Calculated properties

DFT (PBEsol) run on Co3Cu (P-6m2) finished: magnetic moment per atom = 1.2 μB/atom
HISS run on AlFe2Hf (Fm-3m), -2% [110] uniaxial strain finished: magnetic moment per atom = 0.2 μB/atom
AM05 run on Co3Zr (Pm-3m), constrained to the ZrIr3 lattice finished: magnetic moment per atom = 0.7 μB/atom
rev-vdW-DF2 run on Mo2NbSe4Te2 (P-6m2), +1.6% [11-20] uniaxial strain finished: magnetic moment per atom = 0.0 μB/atom